First-principles data

With transition-state theory on rev-vdW-DF2//r²SCAN+rVV10, we obtain for the reaction C3H9Si* + H2 → C3H10Si + H* at a full inhibitor layer of (diethylamino)trimethylsilane (bound by SiMe3(NEt2) + H* → SiC3H9* + C4H11N; 2.7 per nm²) on amorphous Al2O3 film surface with an areal OH density of 7.2/nm² (1.11 nm² supercell, gas pressure 10 Pa) (remark: r2SCAN+rVV10 missed its lab check on layers' densities and losses; one patch of a glass that a learned potential made; the slab has a lower form; with estimated vibrations) a log10(net TOF / s⁻¹) at 150 °C, without competing reactions of -24.4, a log10(net TOF / s⁻¹) at 250 °C, without competing reactions of -19.2, a log10(net TOF / s⁻¹) at 350 °C, without competing reactions of -15.8 and a log10(net TOF / s⁻¹) at 450 °C, without competing reactions of -13.2.
Calculations on the etch step (*O)2SiF2 + CH3F(g) → (*O)SiF3 + *OCH3 (CH3F breaking the Si-O back bond; once the site has reacted with 1 HF) on a-SiO2 with 4.1 surface OH sites per nm² (Si site with initial bond lengths Si-F 1.57, 1.58 Å and Si-O 1.60, 1.61 Å, breaking the 1.61 Å bond, 1.45 nm² cell) with r²SCAN+rVV10 (remark: one patch of a glass that a learned potential made; one site of one small amorphous model; the surface is metastable, as it has a lower form; charges from the smooth valence density) yield a sum of the Bader charges of the atoms from the gas phase at the TS of -0.10 e and a total Bader charge of the gas-derived atoms in the adsorbed product state of -0.24 e.
Calculations on H substituting for Se (HSe) in wurtzite cadmium(II) selenide (#186) with DD-RSH-CAM yield a shortest H–Cd separation, defect charge +1 of 1.95 angstrom and a H dopant offset from the lattice site at q = +1 of 0.78 angstrom.
Calculations on SrPtIn2 (#63) (relaxed using the r2SCAN functional, a the shortest axis and b the longest) with LAK + Boltzmann transport with a constant mean free path (remark: not checked against measurements) yield a three-axis average of the transverse orbital MR at a field-mean free path product of 100 T nm of 1.6 %, a three-axis average of the transverse orbital MR at a field-mean free path product of 1000 T nm of 45 %, an orbital LMR at B × MFP = 100 T nm (mean of three axes) of 0.51 % and an orbital LMR at B × MFP = 1000 T nm (mean of three axes) of 14 %.
With LDA on r²SCAN+rVV10 geometries, we obtain for the Rh/o-HfO2/Rh stack in short circuit ((001)-oriented Pca2_1 film, (111)-oriented metal) (sharp-interface monodomain model, 8 cation planes, fcc Rh strained to the film's in-plane cell, cubic fluorite reference for P) (remark: the same calculation in r2SCAN+rVV10 missed its lab check; the electrode is strained by up to 5.8%; includes any change in the interface's bonding) a change in electron Schottky barrier height on polarization reversal (P away from minus toward the electrode) of -0.36 eV.
Calculations on the bound P–vacancy pair, with the vacancy on the Si site, in titanium disilicide (#70) (P adjacent to 5 Ti and 9 Si) with r2SCAN meta-GGA yield a smallest ħω of the three localized P modes in a rigid host lattice of 28 meV, a ħω_2 of P in the frozen host (ω1 ≤ ω2 ≤ ω3) of 30 meV and a highest of the three localised-mode energies of phosphorus (frozen host) of 39 meV.
With HSE06 on r²SCAN geometries, we obtain for a Ga atom (bonded to 4 O at 1.82 to 1.86 Å) in amorphous InGaZnO4 (cooled at 3 K/ps) (defect-free, quenched sample 3) (remark: such values missed their lab check; a learned potential made the glass) a ⁷¹Ga quadrupolar coupling constant C_Q of 12.2 MHz.
With PBEsol ΔSCF on r²SCAN+rVV10 geometries, we obtain for an O atom (bonded to H and O, and to Mo of the surface; donating an H bond to O) of intact adsorbed H2O2 on half-monolayer (2×1) phase of O in triply coordinated sites on Mo(110) (coverage = 0.89/nm2) (remark: not checked against measurements; at best metastable, as a reacted form is lower) an O 1s core-level shift relative to O bonded to H and O in gas-phase H2O2 (adsorbate-free surface's work function added) of -2.72 eV.
Calculations on interstitial H in zinc-blende AlAs (F-43m) (charge -1) with r2SCAN meta-GGA (remark: such values missed their lab check) yield an As 3d binding energy shift relative to defect-free bulk in the initial-state approximation (single atom 2.8 Å from the defect centre) of -0.57 eV, an initial-state As 3d core-level binding-energy shift relative to the perfect crystal, averaged over 4 atoms 2.9 Å from the defect center of -0.40 eV, an As 3d binding energy shift relative to defect-free bulk in the initial-state approximation (single atom 3.1 Å from the defect centre) of -0.28 eV and an initial-state As 3d core-level binding-energy shift relative to the perfect crystal, averaged over 2 atoms 4.6 Å from the defect center of -0.51 eV.
Calculations on the gas-phase reaction Mg(NMe2)2 + NH3 → Mg(NH2)(NMe2) + HNMe2 with transition-state theory on ωB97M(2)//PBE0-D3(BJ) (remark: not checked against measurements; the saddle lies below the separated products; the reactants first form a complex; the barrier from the reactants' complex may be much higher) yield a log10 of the pseudo-first-order rate constant in s⁻¹ at 100 Pa of co-reactant and 400 °C of 6.8.
Calculations on wurtzite GaN containing 33.3 at.% indium relative to total cations ((0001) film, -2% biaxial strain, one Ga32In16N48 SQS) with r²SCAN+rVV10 (remark: not checked against measurements) yield a k_t² of 1.4 %.
With RPBE, we obtain for Co at the (11-24)[1-100] symmetric tilt grain boundary of hcp Ru (1 solute atom per 0.65 nm²) (remark: the same calculation in r2SCAN missed its lab check) an E_seg at the most favorable segregation site, relative to a substitutional site in bulk Ru (negative if bound) of -0.31 eV.
Calculations on the gas-phase ion-pair dissociation e⁻ + WH6 → WH5⁺ (rearranged) + H⁻ + e⁻ with PBE0-D3(BJ)//ωB97X-D3(BJ) (remark: not checked against measurements) yield a 0 K thermochemical threshold energy of 10.57 eV.
With RPBE//rev-vdW-DF2, we obtain for SiCl3N(C(CH3)(NCH3))(CH3) adsorbed on Si-terminated IrSi(011) (axes b < a < c) (remark: the same calculation in rev-vdW-DF2 missed its lab check; a lower, chelated state may have been missed) an energy of adsorption (negative = exothermic) of 0.19 eV and a formation energy w.r.t. CH4(g), NH3(g), SiH4(g), HCl(g) and H2(g) of 3.13 eV.
With DFT-LDA, we obtain for La-substituted polar orthorhombic Hf0.5Zr0.5O2 with La on 6.25% of cation sites and 1.56% of the O sites vacant to compensate it (Hf15Zr15La2O63 SQS (one configuration), (001) film, in-plane strain -2% biaxial, single domain, long axis labelled 1, polarization axis labelled 3 with its sense taken from the fluorite parent) (remark: not checked against measurements; functionals disagree widely) an effective d33 of a film clamped by its substrate, along the film normal of -3.27 pm/V.
Calculations on a surface Ir atom (bonded to 9 Ir, and to F of the adsorbate; 1.3 Å below the adsorbate-free surface's top heavy atom) beside intact adsorbed BF3 on O-covered Ir(111) (0.25 ML, fcc sites, 2×2) (coverage = 0.98/nm2) with r²SCAN+rVV10 (remark: a bond of the surface opens) yield a shortest Ir–Ir bond of 2.66 angstrom, a longest Ir–Ir bond of 2.74 angstrom and an Ir(surface)-F(adsorbate) bond distance of 2.13 angstrom.